formula  symmetry  theory  remark  magnetic moment [μB/atom]
Ge2Si  P42/ncm  r2SCAN meta-GGA  -  0.00
Sc4Hf3Zr2C6N2HF  R-3m  r2SCAN meta-GGA  -  0.00
Cu4In4PTe7  F-43m  r2SCAN meta-GGA  -  0.00
ZnSiN2  P-42c  HSE06 hybrid DFT  -  0.00
Rb3Ta3W13S32  P-6m2  r2SCAN+rVV10  -  0.00
Sc2PS  R-3m  r2SCAN meta-GGA  -  0.00
NaCuO2  Cmcm  r2SCAN+U+rVV10  -  0.00
CaMg2B30C6N24  P-3  r2SCAN meta-GGA  -  0.00
Na4(BH4)3Br  P-42m  r2SCAN+rVV10  -  0.00
V7S8  P3121  r2SCAN meta-GGA  the magnetic order is undecided  0.07
ordered InAs0.6P0.4  Imm2  r2SCAN meta-GGA  -  0.00
Hf5Zr3As2N8Te2  P3m1  r2SCAN meta-GGA  -  0.00
Mg4(CN2)N2  P212121  HSE06 hybrid DFT  -  0.00
Ba3BiO5  C2  r2SCAN+rVV10  -  0.00
LaTiGe  P4/nmm  r2SCAN meta-GGA  -  0.00
TaRh6Zn5  Cmmm  r2SCAN meta-GGA  -  0.00
Cs3W2Si2N8  Pmm2  r2SCAN meta-GGA  the magnetic order is undecided  0.07
ordered Hg0.375Cd0.625P2  P1  r2SCAN+rVV10  -  0.00
Ta14AuS2  R-3  r2SCAN meta-GGA  -  0.00
HgGa2O4  Pnma  r2SCAN meta-GGA  -  0.00
CuAu5As  P4/mmm  DFT (PBEsol)  -  0.00
FeCo2C  P-3m1  r2SCAN meta-GGA  -  0.00
V2In2C  P-3m1  r2SCAN meta-GGA  -  0.00
Ba7SrMn4O12  Pm  r2SCAN+U  -  0.00
Hf2Zr2NbC4N  C2/m  r2SCAN meta-GGA  -  0.00
BaCuN  C2/c  r2SCAN+rVV10  -  0.00
Ba4Bi2Se  I-42d  r2SCAN meta-GGA  -  0.00
TaW2Ga2B4  Immm  r2SCAN meta-GGA  -  0.00
Y3Zr2Sn3  P63/mcm  r2SCAN meta-GGA  -  0.00
Cu3Zr2N2S3  R3m  r2SCAN meta-GGA  -  0.00
Cr8O21  P-1  r2SCAN+U  -  0.00
TiV2ZnC2  P-6m2  r2SCAN meta-GGA  -  0.00